crystal & system & theory & remark & result \\
\hline
AlF$_{2}$* dissociation to AlF* + F* at the (110) surface of molybdenum & - & r²SCAN+rVV10//rev-vdW-DF2 & the same calculation in rev-vdW-DF2 missed its lab check & forward activation barrier from the adsorbed reactant 0.53 eV \\
clean Cu(111) surface & Br atom (bonded to Ti, and to Cu of the surface; one of 2 alike) of intact adsorbed TiBr4, surface coverage 1.14 nm⁻² & r²SCAN+rVV10 & - & Br–Ti bond length 2.50 Å; r(Br_ads–Cu_surf) 2.53 Å; height above the topmost non-hydrogen atom of the adsorbate-free surface 2.7 Å \\
AlN (aluminum nitride) & oxygen in an interstitial position, charge state -2, free-carrier scattering neglected, defect concentration 1 × 10²⁰ cm⁻³, directionally averaged & PBEsol (partly with r²SCAN force constants) + T-matrix and Boltzmann transport & the same calculation in r2SCAN missed its lab check on dopants that give free carriers; the defect's scattering is probably a little low & 200 K lattice thermal conductivity 135 W/m-K; 400 K lattice thermal conductivity 83.0 W/m-K; 600 K lattice thermal conductivity 62.4 W/m-K \\
gas-phase reaction Ti(iPr)(NMe2)3 → TiH(NMe2)3 + propene & - & transition-state theory on ωB97M-V//PBE0-D3(BJ) & not checked against measurements & log10(k∞/s⁻¹) at 200 °C -3.9; log10(k∞/s⁻¹) at 300 °C -1.0; log10(k∞/s⁻¹) at 400 °C 1.1 \\
reaction O2* → 2 O* on Ru(0001) precovered with 1.3 dmbd per nm² & 1.59 nm² cell, dmbd: 2,3-dimethylbutadiene & harmonic transition-state theory on r²SCAN+rVV10//rev-vdW-DF2 & the same calculation in rev-vdW-DF2 missed its lab check on clean surfaces' barriers & lg(k$_{rev}$/s⁻¹) at 300 °C, site-normalised, unit coverages -23.6 \\
Si(100)-(2×1):Cl with one Cl per dimer atom & etch step Cl2(g) → Cl (on the site's neighbour Si) + Cl (on the site's own Si), with the surface's Si-Si (the named bond) parted (the first reaction of Cl2 near the Si-Si dimer bond of (*O)(*Si)(*SiCl)SiCl; O inserted in one of its back bonds), 1.18 nm² surface cell & HSE06-D3(BJ)//r²SCAN+rVV10 & not checked against measurements & adsorption energy E$_{ads}$ before reaction (negative = exothermic) -0.21 eV; product energy relative to the separated reactants -2.28 eV \\
clean W(110) surface & bis(ethylcyclopentadienyl)ruthenium adsorbed, 1.13 nm² supercell & optB88-vdW//r²SCAN+rVV10 & not checked against measurements; crowded by its periodic images; the adsorbed molecule has a nearly broken bond & adsorption energy for molecular (undissociated) adsorption, negative if favorable -3.54 eV \\
the gas-phase reaction Hf(NMe2)3(dmp) → Hf(NMe2)3 + dmp & dmp: 3-dimethylaminopropyl & PBE0-D3(BJ) & not checked against measurements & BDE at 298 K 345.7 kJ mol⁻¹; entropy of reaction at 298 K and 1 bar 233 J/(mol K) \\
gas-phase dissociation MoO2Cl2(NHMe2)⁻ → MoO2Cl(NHMe2) + Cl⁻ & - & ωB97M-V//ωB97X-D3(BJ) & not checked against measurements & reaction energy for dissociation at 0 K 1.97 eV \\
amorphous SiO$_{2}$ surface bearing 4.1 OH groups per nm² & reaction [C7H17NO2Si]H* + Hf(NMe2)4 → [C7H17NO2Si]Hf(NMe2)3* + HNMe2 (Hf(NMe2)4 = tetrakis(dimethylamido)hafnium) at a full inhibitor layer of (3-aminopropyl)triethoxysilane (bound by APTES + H* → SiC7H18NO2* + C2H6O; 1.4 per nm²), 1.45 nm² supercell, gas pressure 10 Pa & transition-state theory on HSE06-D3(BJ)//r²SCAN+rVV10 & not checked against measurements; a higher saddle may lie on the way; one patch of a glass that a learned potential made; the slab has a lower form; with estimated vibrations & log10 of the rate constant from the adsorbed state in s⁻¹ at 250 °C 9.5 \\
free pair of neutral lithium and platinum atoms & lowest state found, φ defined by V(r) = (Z_1Z_2e²/4πε_0r)φ(r) & scalar-relativistic r²SCAN & not checked against measurements & screening function at an interatomic distance of 0.4 Å 0.0865; screening function at an interatomic distance of 0.45 Å 0.0695; screening function at an interatomic distance of 0.5 Å 0.0563; screening function at an interatomic distance of 0.6 Å 0.0377 \\
amorphous InGaZnO4 & Zn atom (bonded to 4 O; 3.72 Å from the defect) at interstitial H (charge -1; as a hydroxyl; nearest metals Zn at 2.4 Å, Ga at 2.5 Å, Ga at 2.5 Å, In at 2.7 Å and Zn at 3.2 Å) & r2SCAN & not checked against measurements; a learned potential made the glass; metals trap two of the electrons, and in HSE06 such forms are almost never as stable as charge +1; includes a lasting rearrangement of the glass; without the cell's charged background, about 0.2 eV higher per unit of positive charge; with the core hole its sign may differ & initial-state zinc 1s core-electron binding energy minus its mean value in the film without defects -0.64 eV; initial-state zinc 1s core-electron binding energy minus that of the same atom without the defect -0.43 eV \\